Computed values

[PBEsol on r2SCAN geometries] Al3Nb (I4/mmm), Ru impurity, rich limits from the elemental reference phases or the onset of spontaneous vacancy formation, neglecting secondary compound phases (remark: the same calculation in r2SCAN missed its lab check; this route is in doubt): Q (V_Al mechanism, equilibrium, Nb-rich, from the most stable site) = 2.89 eV, equilibrium activation energy Q for diffusion via Al vacancies in the Al-rich limit, measured from its lowest-energy site = 5.72 eV
[optB86b-vdW on r2SCAN geometries] PtAl2 (Fm-3m), dissolved Cd, rich limits set by the pure elements or spontaneous vacancies, ignoring other compounds (remark: the same calculation in r2SCAN missed its lab check): Q (V_Al mechanism, equilibrium, Pt-rich, from the most stable site) = 1.77 eV, equilibrium activation energy Q for diffusion via Al vacancies in the Al-rich limit, measured from its lowest-energy site = 3.89 eV
[r2SCAN] AuAl2 (Fm-3m), dissolved Mo, rich limits set by the pure elements or spontaneous vacancies, ignoring other compounds (remark: this method missed its lab check; may not be converged with the cell's size; this route is in doubt): Q (V_Al mechanism, equilibrium, Au-rich, from the most stable site) = 2.18 eV, equilibrium activation energy Q for diffusion via Al vacancies in the Al-rich limit, measured from its lowest-energy site = 3.75 eV